Simulation summary

[HISS+SOC] NaNbS2 (space group P-6m2): computed electronic band gap = 1.11 eV
[revM11] Rb2SrZn2S4 (space group #12), same cell size and shape as Rb2CaZn2S4: computed electronic band gap = 8.31 eV